Simulation summary

amorphous phase of In-Ga-Zn-O with 1:3:6 cation stoichiometry, O atom (bonded to 1 In and 3 Zn; 2.70 Å from the defect) at an O vacancy holding one H (charge -1; as H on metal; the missing O was bonded to 3 In and 1 Zn; nearest metals In at 2.1 Å, Zn at 2.3 Å, In at 2.4 Å, In at 2.4 Å and In at 3.1 Å) / DFT-r2SCAN (remark: such values missed their lab check; a learned potential made the glass; it may ionize in a larger cell; metals trap two of the electrons, and in HSE06 such forms are almost never as stable as charge +1) / nuclear quadrupole coupling constant C_Q of ¹⁷O: -2.50 MHz / EFG tensor asymmetry: 0.61
Ga₇AlAs₈ [F4̄3m, No. 216], aluminum-site niobium, alloy with ordered site occupancies, growth conditions best suited to forming the defect, μ_Nb − μ_Nb(elemental) = -1.35 eV, μ_Al − μ_Al(elemental) = -1.01 eV / r2SCAN with HSE06 band edges (remark: not checked against measurements) / formation energy at the VBM for charge state +2: 2.00 eV / formation energy at the VBM for charge state +1: 2.00 eV / formation energy at the VBM for charge state 0: 2.35 eV / formation energy at the VBM for charge state -2: 6.30 eV / formation energy with the Fermi level at midgap: 2.35 eV
ZnTe [F-43m], Rh on Zn's site / DFT-HSE06 / 300 K emission peak width (FWHM) for capture of a CBM electron by the 0 charge state: 0.28 eV
the gas-phase protolysis InCp + N2H4 → In(NH2NH) + CpH / r2SCAN-D4//ωB97X-D3(BJ) / molar reaction enthalpy ΔrH at T = 298 K: 111.3 kJ mol⁻¹